Simulation summary

Formula & Symmetry & Functional & Largest ω_LO among the polar modes [1/cm] \\
\hline
Bi₂ErO₄I & P4/mmm, no. 123 & r²SCAN & 526 \\
Sc3AlO6 & R-3 & r²SCAN & 762 \\
In₅CuTe₈ & P4̄2m, no. 111 & r²SCAN and r²SCAN+rVV10 & 191 \\
MnZr₄P₆O₂₄ & R3̄, no. 148 & r²SCAN+U and HSE06 & 1276 \\
Ga₄SrO₇ & Pmn2₁, no. 31 & r²SCAN & 792 \\
GaInCaO₄ & Cmcm, no. 63 & r²SCAN & 719 \\
Ba4TeSeS2 & P2/m & r²SCAN and r²SCAN+rVV10 & 231 \\
TaVO4 & I41md & PBEsol+U & 758 \\
SrTcO3 & Pnma & r²SCAN and HSE06 & 779 \\
AgCuF3 & P-1 & r²SCAN and HSE06 & 551 \\
CaC4O4 & I41/amd & r²SCAN & 1655 \\
MgBa₂Sb₂ & Ibam, no. 72 & r²SCAN and r²SCAN+rVV10 & 257 \\
Ta₂SrBaO₇ & Immm, no. 71 & r²SCAN & 865 \\
Sr5(PO4)3Cl & P63/m & r²SCAN & 1102 \\
Ba₃P₆O₆N₈ & P3̄, no. 147 & r²SCAN & 1262 \\
MnCr2O4 & Fd-3m & PBEsol+U & 675 \\
PdP₂O₆ & Pmna, no. 53 & r²SCAN & 1293 \\
Mg2InVN4 & Pmn21 & r²SCAN & 841 \\
Ga₂InSb₃ & Cc, no. 9 & r²SCAN and r²SCAN+rVV10 & 226 \\
Y₂WO₆ (yttrium oxytungstate) & P2₁2₁2₁, no. 19 & r²SCAN & 848 \\
c-zirconium(IV) nitride & - & r²SCAN & 635 \\
In₂CaBa₂P₄ & C2/m, no. 12 & r²SCAN and r²SCAN+rVV10 & 349 \\
CuGdSrSe₃ & Pnma, no. 62 & r²SCAN+rVV10 and PBEsol & 204 \\
Sn₂Cd₂AsP₃ & C2, no. 5 & r²SCAN and r²SCAN+rVV10 & 353 \\